Simulation summary

AB-type thermal ALD of Ir on Ir(111) (A = Ir(EtCp)(CO)2, B = H<sub>2</sub>O) (doses: 10 Pa for 2 s then 100 Pa for 10 s, with 5 s purges) was studied in a mean-field microkinetic model on RPBE//rev-vdW-DF2 (worse than guessing on published processes) (remark: this model missed its lab check; the precursor already loosens a ligand as it lands; the model has no sink for the precursor's carbon, so any that stays limits growth; no growth of Ir; that may be false, as this functional puts deposition too far uphill), where its net per-cycle Ir growth at 100 °C equals 0.00 atoms/nm².